CoSnSi in No. 216 / DFT (PBEsol) / bulk modulus K: 131 GPa
Cd2MgSeTe2 in No. 44 / DFT (r2SCAN) / bulk modulus K: 43 GPa